4H-SiC in P63mc, vanadium (V, which isn't a vacancy) on Si's site next to interstitial C, in its lowest form at each charge by hybrid DFT (HSE06) (remark: a charge isn't stable at this strain; not checked against measurements) => formation energy at -2% (001) biaxial strain relative to the unstrained crystal, q = 0 977 meV